First-principles data

wurtzite AlN (P63mc), interstitial N next to interstitial N, charge 0, C1 symmetry by HSE06 at r²SCAN's lattice -> d<sub>min</sub>(N–N) at the defect 1.238 Å